Calculations on B1 Hf1 Sn1 in P-3m1, #164 with r²SCAN yield a bulk modulus of 125 GPa.